{"formula": "zero-bias MIM junction of FE Hf0.5Zr0.5O2(001) (Pca2_1) with W(110) on both sides", "case": "8 cation planes thick, ordered alloy, bcc W strained to fit the film, abrupt single-domain model, polarization counted from cubic fluorite, with Nb in place of the metal of the electrode's first plane at its top interface, polarized toward the top interface, at the interface that the polarization points toward", "xc": "r2SCAN+rVV10", "remark": "not checked against measurements; the film reconstructed here", "distance between the film's outermost cation plane and the first electrode plane [angstrom]": 2.67, "out-of-plane buckling of the electrode's atomic layer adjacent to the film [angstrom]": 0.45, "σ_Bader (electrode half next to the interface) [e/nm²]": 2.09, "mean Bader charge q_Bader of the film's outermost O [e]": -1.35, "z(outermost O) − z(outermost cations) in the film (z pointing outward) [angstrom]": 1.28}
{"formula": "tetragonal (P4mm) PbTiO3(001) sandwiched between short-circuited Cr(001) electrodes", "case": "16 cation planes thick, ending in TiO2 below and PbO above, bcc Cr strained to fit the film, abrupt single-domain model, polarized toward the top interface, at the interface that the polarization points toward", "xc": "r2SCAN+rVV10", "remark": "not checked against measurements", "distance between the film's outermost cation plane and the first electrode plane [angstrom]": 2.27, "out-of-plane buckling of the electrode's atomic layer adjacent to the film [angstrom]": 0.63, "σ_Bader (electrode half next to the interface) [e/nm²]": 1.85, "mean Bader charge q_Bader of the film's outermost O [e]": -1.25, "z(outermost O) − z(outermost cations) in the film (z pointing outward) [angstrom]": -0.02}
{"formula": "short-circuited Pt(111)/Hf0.5Zr0.5O2(111)/Pt(111) capacitor with the film in the ferroelectric Pca2_1 phase", "case": "6 cation planes thick, ordered alloy, fcc Pt strained to fit the film, abrupt single-domain model, polarization counted from cubic fluorite, with Nb in place of all the outermost cations and 1/2 O added for each outermost cation at its top interface, polarized toward the top interface, at the interface that the polarization points toward", "xc": "r2SCAN+rVV10", "remark": "not checked against measurements; an electrode reconstructed; the film became distorted at an interface; the film reconstructed here", "distance between the film's outermost cation plane and the first electrode plane [angstrom]": 2.87, "out-of-plane buckling of the electrode's atomic layer adjacent to the film [angstrom]": 0.42, "σ_Bader (electrode half next to the interface) [e/nm²]": -0.13, "mean Bader charge q_Bader of the film's outermost O [e]": -1.12, "z(outermost O) − z(outermost cations) in the film (z pointing outward) [angstrom]": 1.03}
{"formula": "short-circuited metal-insulator-metal stack (metal: Mo(110), insulator: wurtzite Al0.67Sc0.33N(0001))", "case": "8 cation planes thick, ordered alloy with zigzag chains of the rarer cation, bcc Mo strained to fit the film, abrupt single-domain model, with Ru in place of the metal of the electrode's first plane at its top interface, polarized toward the top interface, at the interface that the polarization points away from", "xc": "r2SCAN+rVV10", "remark": "not checked against measurements; an electrode reconstructed", "distance between the film's outermost cation plane and the first electrode plane [angstrom]": 2.55, "out-of-plane buckling of the electrode's atomic layer adjacent to the film [angstrom]": 0.29, "σ_Bader (electrode half next to the interface) [e/nm²]": 3.37, "mean Bader charge q_Bader of the film's outermost N [e]": -2.01, "z(outermost N) − z(outermost cations) in the film (z pointing outward) [angstrom]": 0.87}
{"formula": "a shorted capacitor of wurtzite Al0.86B0.14N (0001) between N-ended VN(111) electrodes", "case": "8 cation planes thick, ordered alloy with zigzag chains of the rarer cation, rock-salt VN strained to fit the film, single domain, at the interface that the polarization points away from", "xc": "r2SCAN+rVV10", "remark": "not checked against measurements; an electrode reconstructed; an interface reacted", "distance between the film's outermost cation plane and the first electrode plane [angstrom]": 3.08, "out-of-plane buckling of the electrode's atomic layer adjacent to the film [angstrom]": 0.53, "σ_Bader (electrode half next to the interface) [e/nm²]": 2.76, "mean Bader charge q_Bader of the film's outermost N [e]": -2.10, "z(outermost N) − z(outermost cations) in the film (z pointing outward) [angstrom]": 0.76}
{"formula": "shorted capacitor of monoclinic (P21/c) Hf0.5Zr0.5O2 (001) between Ta-ended TaN(111) electrodes", "case": "8 cation planes thick, ordered alloy, clamped to the polar phase's lattice, twofold axis a along the polar phase's long axis, rock-salt TaN strained to fit the film, abrupt single-domain model, at the wider of its two interfaces", "xc": "r2SCAN+rVV10", "remark": "not checked against measurements; the film reconstructed here", "distance between the film's outermost cation plane and the first electrode plane [angstrom]": 2.60, "out-of-plane buckling of the electrode's atomic layer adjacent to the film [angstrom]": 0.44, "σ_Bader (electrode half next to the interface) [e/nm²]": 3.79, "mean Bader charge q_Bader of the film's outermost O [e]": -1.34, "z(outermost O) − z(outermost cations) in the film (z pointing outward) [angstrom]": 1.39}
{"formula": "MFM capacitor at V = 0 (film: Pca21 Hf0.5Zr0.5O2 (001), both electrodes: TiN (111) with Ti termination)", "case": "8 cation planes thick, ordered alloy, rock-salt TiN strained to fit the film, abrupt single-domain model, polarization counted from cubic fluorite, with Pt in place of the metal of the electrode's first plane at its top interface, polarized toward the top interface, at the interface that the polarization points away from", "xc": "r2SCAN+rVV10", "remark": "not checked against measurements; an electrode reconstructed", "distance between the film's outermost cation plane and the first electrode plane [angstrom]": 2.82, "out-of-plane buckling of the electrode's atomic layer adjacent to the film [angstrom]": 0.15, "σ_Bader (electrode half next to the interface) [e/nm²]": 7.10, "mean Bader charge q_Bader of the film's outermost O [e]": -1.40, "z(outermost O) − z(outermost cations) in the film (z pointing outward) [angstrom]": 1.73}
{"formula": "tetragonal (P4mm) PbZr0.5Ti0.5O3(001) sandwiched between short-circuited Cu(001) electrodes", "case": "16 cation planes thick, ending in (Zr,Ti)O2 below and PbO above, ordered alloy, fcc Cu strained to fit the film, single domain, polarized away from the top interface, at the interface that the polarization points toward", "xc": "r2SCAN+rVV10", "remark": "not checked against measurements; an interface reacted", "distance between the film's outermost cation plane and the first electrode plane [angstrom]": 2.37, "out-of-plane buckling of the electrode's atomic layer adjacent to the film [angstrom]": 0.28, "σ_Bader (electrode half next to the interface) [e/nm²]": -1.52, "mean Bader charge q_Bader of the film's outermost O [e]": -1.27, "z(outermost O) − z(outermost cations) in the film (z pointing outward) [angstrom]": -0.34}
{"formula": "short-circuited Ir(111)/Hf0.5Zr0.5O2(111)/Ir(111) capacitor with the film in the ferroelectric Pca2_1 phase", "case": "6 cation planes thick, ordered alloy, fcc Ir strained to fit the film, abrupt single-domain model, polarization counted from cubic fluorite, with 1/2 O removed and 1/2 N added for each outermost cation at its top interface, polarized away from the top interface, at the interface that the polarization points toward", "xc": "r2SCAN+rVV10", "remark": "not checked against measurements", "distance between the film's outermost cation plane and the first electrode plane [angstrom]": 2.76, "out-of-plane buckling of the electrode's atomic layer adjacent to the film [angstrom]": 0.17, "σ_Bader (electrode half next to the interface) [e/nm²]": -1.34, "mean Bader charge q_Bader of the film's outermost O [e]": -1.24, "z(outermost O) − z(outermost cations) in the film (z pointing outward) [angstrom]": 0.77}
{"formula": "short-circuited VN(111)/wz-GaN(0001)/VN(111) heterostructure with each electrode terminated by its V plane", "case": "8 cation planes thick, rock-salt VN strained to fit the film, single domain, at the interface that the polarization points toward", "xc": "r2SCAN+rVV10", "remark": "not checked against measurements; an interface reacted; the film reconstructed here", "distance between the film's outermost cation plane and the first electrode plane [angstrom]": 2.59, "out-of-plane buckling of the electrode's atomic layer adjacent to the film [angstrom]": 0.38, "σ_Bader (electrode half next to the interface) [e/nm²]": 5.17, "mean Bader charge q_Bader of the film's outermost N [e]": -1.54, "z(outermost N) − z(outermost cations) in the film (z pointing outward) [angstrom]": 1.48}
{"formula": "MFM capacitor at 0 V (ferroelectric: Pca21 Hf0.5Zr0.5O2 (001), both electrodes: Si-terminated CoSi2 (001))", "case": "8 cation planes thick, ordered alloy, fluorite-type CoSi2 strained to fit the film, abrupt single-domain model, polarization counted from cubic fluorite, with 1/2 O added for each outermost cation at its top interface, polarized toward the top interface, at the interface that the polarization points toward", "xc": "r2SCAN+rVV10", "remark": "not checked against measurements; the electrode is strained by up to 5.1%", "distance between the film's outermost cation plane and the first electrode plane [angstrom]": 2.58, "out-of-plane buckling of the electrode's atomic layer adjacent to the film [angstrom]": 0.24, "σ_Bader (electrode half next to the interface) [e/nm²]": 5.93, "mean Bader charge q_Bader of the film's outermost O [e]": -1.48, "z(outermost O) − z(outermost cations) in the film (z pointing outward) [angstrom]": 1.05}
{"formula": "SrIrO3(001)/wz-GaN(0001)/SrIrO3(001) heterostructure in short circuit with IrO2 electrode termination at both interfaces", "case": "8 cation planes thick, cubic perovskite SrIrO3 strained to fit the film, single domain, at the interface that the polarization points toward", "xc": "r2SCAN+rVV10", "remark": "not checked against measurements; an electrode reconstructed; an interface reacted", "distance between the film's outermost cation plane and the first electrode plane [angstrom]": 2.25, "out-of-plane buckling of the electrode's atomic layer adjacent to the film [angstrom]": 1.09, "σ_Bader (electrode half next to the interface) [e/nm²]": -4.40, "mean Bader charge q_Bader of the film's outermost N [e]": -1.59, "z(outermost N) − z(outermost cations) in the film (z pointing outward) [angstrom]": -0.43}
{"formula": "wurtzite AlN(0001) capacitor with Ru(0001) electrodes under short-circuit boundary conditions", "case": "16 cation planes thick, hcp Ru strained to fit the film, abrupt single-domain model, at the interface that the polarization points toward", "xc": "r2SCAN+rVV10", "remark": "not checked against measurements", "distance between the film's outermost cation plane and the first electrode plane [angstrom]": 2.50, "out-of-plane buckling of the electrode's atomic layer adjacent to the film [angstrom]": 0.04, "σ_Bader (electrode half next to the interface) [e/nm²]": -5.50, "mean Bader charge q_Bader of the film's outermost N [e]": -2.38, "z(outermost N) − z(outermost cations) in the film (z pointing outward) [angstrom]": -0.62}
{"formula": "a shorted capacitor of wurtzite Al0.67Sc0.33N (0001) on Al(111) and under Ru(0001)", "case": "8 cation planes thick, ordered alloy with zigzag chains of the rarer cation, fcc Al and hcp Ru strained to fit the film, abrupt single-domain model, polarized away from the top interface, at the interface that the polarization points away from", "xc": "r2SCAN+rVV10", "remark": "not checked against measurements", "distance between the film's outermost cation plane and the first electrode plane [angstrom]": 2.55, "out-of-plane buckling of the electrode's atomic layer adjacent to the film [angstrom]": 0.23, "σ_Bader (electrode half next to the interface) [e/nm²]": 1.85, "mean Bader charge q_Bader of the film's outermost N [e]": -1.93, "z(outermost N) − z(outermost cations) in the film (z pointing outward) [angstrom]": 0.82}
{"formula": "shorted capacitor of monoclinic (P21/c) HfO2 (001) between O-ended IrO2(100) electrodes", "case": "8 cation planes thick, clamped to the polar phase's lattice, twofold axis a along the polar phase's long axis, rutile IrO2 strained to fit the film, abrupt single-domain model, at the wider of its two interfaces", "xc": "r2SCAN+rVV10", "remark": "not checked against measurements; the electrode is strained by up to 5.1%; an electrode reconstructed; the film reconstructed here", "distance between the film's outermost cation plane and the first electrode plane [angstrom]": 1.77, "out-of-plane buckling of the electrode's atomic layer adjacent to the film [angstrom]": 0.81, "σ_Bader (electrode half next to the interface) [e/nm²]": -1.36, "mean Bader charge q_Bader of the film's outermost O [e]": -1.15, "z(outermost O) − z(outermost cations) in the film (z pointing outward) [angstrom]": 1.44}
{"formula": "short-circuited NiSi2(111)/wz-Al0.86B0.14N(0001)/NiSi2(111) heterostructure with each electrode terminated by its Si plane", "case": "8 cation planes thick, ordered alloy with zigzag chains of the rarer cation, fluorite-type NiSi2 strained to fit the film, abrupt single-domain model, at the interface that the polarization points away from", "xc": "r2SCAN+rVV10", "remark": "not checked against measurements; the electrode is strained by up to 5.8%; an electrode reconstructed", "distance between the film's outermost cation plane and the first electrode plane [angstrom]": 2.31, "out-of-plane buckling of the electrode's atomic layer adjacent to the film [angstrom]": 0.68, "σ_Bader (electrode half next to the interface) [e/nm²]": 6.16, "mean Bader charge q_Bader of the film's outermost N [e]": -2.33, "z(outermost N) − z(outermost cations) in the film (z pointing outward) [angstrom]": 0.67}
{"formula": "short-circuited RuAl(110)/Hf0.5Zr0.5O2(001)/RuAl(110) capacitor with a ferroelectric Pca2_1 film", "case": "8 cation planes thick, ordered alloy, CsCl-type RuAl strained to fit the film, abrupt single-domain model, polarization counted from cubic fluorite, with 1/2 O removed for each outermost cation at its top interface, polarized toward the top interface, at the interface that the polarization points toward", "xc": "r2SCAN+rVV10", "remark": "not checked against measurements; the film reconstructed here", "distance between the film's outermost cation plane and the first electrode plane [angstrom]": 2.37, "out-of-plane buckling of the electrode's atomic layer adjacent to the film [angstrom]": 0.47, "σ_Bader (electrode half next to the interface) [e/nm²]": -3.62, "mean Bader charge q_Bader of the film's outermost O [e]": -1.34, "z(outermost O) − z(outermost cations) in the film (z pointing outward) [angstrom]": 0.68}
{"formula": "short-circuited stack of SrO-terminated SrRuO3(001) bottom electrode, tetragonal P4mm BaTiO3 (001) film and Al(001) top electrode", "case": "17 cation planes thick, ending in TiO2, cubic perovskite SrRuO3 and fcc Al strained to fit the film, abrupt single-domain model, polarized away from the top interface, at the interface that the polarization points away from", "xc": "r2SCAN+rVV10", "remark": "not checked against measurements; an electrode reconstructed", "distance between the film's outermost cation plane and the first electrode plane [angstrom]": 2.13, "out-of-plane buckling of the electrode's atomic layer adjacent to the film [angstrom]": 0.01, "σ_Bader (electrode half next to the interface) [e/nm²]": 6.36, "mean Bader charge q_Bader of the film's outermost O [e]": -1.47, "z(outermost O) − z(outermost cations) in the film (z pointing outward) [angstrom]": 0.26}
{"formula": "short-circuited metal-insulator-metal stack (metal: Ag(111), insulator: wurtzite ZnO(0001))", "case": "8 cation planes thick, fcc Ag strained to fit the film, abrupt single-domain model, at the interface that the polarization points away from", "xc": "r2SCAN+rVV10", "remark": "not checked against measurements", "distance between the film's outermost cation plane and the first electrode plane [angstrom]": 2.78, "out-of-plane buckling of the electrode's atomic layer adjacent to the film [angstrom]": 0.08, "σ_Bader (electrode half next to the interface) [e/nm²]": 2.94, "mean Bader charge q_Bader of the film's outermost O [e]": -1.21, "z(outermost O) − z(outermost cations) in the film (z pointing outward) [angstrom]": 0.65}
{"formula": "zero-bias MIM junction of FE ZrO2(001) (Pca2_1) with Hf(0001) on both sides", "case": "8 cation planes thick, hcp Hf strained to fit the film, abrupt single-domain model, polarization counted from cubic fluorite, at the interface that the polarization points toward", "xc": "r2SCAN+rVV10", "remark": "not checked against measurements; the film reconstructed here", "distance between the film's outermost cation plane and the first electrode plane [angstrom]": 2.74, "out-of-plane buckling of the electrode's atomic layer adjacent to the film [angstrom]": 0.57, "σ_Bader (electrode half next to the interface) [e/nm²]": 5.09, "mean Bader charge q_Bader of the film's outermost O [e]": -1.41, "z(outermost O) − z(outermost cations) in the film (z pointing outward) [angstrom]": 1.57}